DFT results

[r2SCAN] ZnPt2Ba (R-3m, no. 166): principal component of the electric field gradient at the platinum site = 28.8 ×10²¹ V/m², quadrupole asymmetry parameter for platinum = 0.00
[r²SCAN+SOC] Co6Nb4Ta3 (R-3m, no. 166): μ_orb of Co (spins ∥ [1 0.50 −0.49]) = 0.068 μ_B